TiTaCr4 (space group F-43m) by SCAN+rVV10 → DOS within ~0.2 eV of EF 0.568 states/eV per atom
rhombohedral VSnO2 (space group R-3m) by LDA+U → DOS within ~0.2 eV of EF 0.102 states/eV per atom, spin polarization near EF 9.73 %, maximum atom-resolved spin moment 1.849 Bohr magnetons
cubic NbAgCu4 (space group F-43m) by rSCAN → DOS within ~0.2 eV of EF 0.477 states/eV per atom
LaRu2B2 (space group Fddd) by HSE06 → DOS within ~0.2 eV of EF 0.274 states/eV per atom, Hill shear modulus 63.87 GPa, Young's modulus (Voigt–Reuss–Hill average) 171.8 GPa, νH 0.345, polycrystalline longitudinal elastic wave velocity vl 5.771 km s⁻¹, S-wave velocity of the polycrystalline material 2.810 km s⁻¹
MoGaB4 (space group P6/mmm) by WC → DOS within ~0.2 eV of EF 0.370 states/eV per atom
trigonal WMo2AlN4 (space group P3m1) by r²SCAN+SOC → DOS within ~0.2 eV of EF 0.581 states/eV per atom
tetragonal LaScAl2 (space group P4/mmm) by r²SCAN+SOC → DOS within ~0.2 eV of EF 0.520 states/eV per atom, average Fermi velocity 4.281 10⁵ m/s
tetragonal Rh3Mg2In (space group P4/mmm) by PBEsol → DOS within ~0.2 eV of EF 0.445 states/eV per atom, Hill shear modulus 72.48 GPa, Young's modulus (Voigt–Reuss–Hill average) 185.7 GPa, elastic constant C11 209.9 GPa, elastic constant C12 108.2 GPa, elastic constant C13 104.5 GPa
hexagonal Ti4SbN2S (space group P-6m2), fixed Ti4AsN2S cell by PBEsol → DOS within ~0.2 eV of EF 0.422 states/eV per atom
tetragonal LaNi2P2 (space group I4/mmm), +2% biaxial (001) strain at constant perpendicular cell length by v2-sregTM → DOS within ~0.2 eV of EF 0.442 states/eV per atom
tetragonal YTaAs (space group I4/mmm), ε_biax = +1.5% in the (001) plane by optB88-vdW → DOS within ~0.2 eV of EF 0.660 states/eV per atom, energy difference ΔE with respect to the unstrained lattice 7.001 meV atom⁻¹, ⟨σ∥⟩ (tension positive) 3.560 GPa
orthorhombic GaAl2P3 (space group Immm), fixed GaAl2As3 cell by WC → DOS within ~0.2 eV of EF 0.513 states/eV per atom